Simulation summary

Crystal; System; Theory; Remark; Mg–V pair migration energy along [1̄01] (Cu sites) [eV]; Mg–V pair migration energy along [12̄1] (Cu sites) [eV]
Mg diffusion along the coincidence-site-lattice interface between Cu(111) and Ti(0001); 4:3 lattice match, 30° rotation, strains of -0.6% and -0.6% in Ti; RPBE; "the same calculation in r2SCAN missed its lab check; an idealized interface"; 0.85; 0.85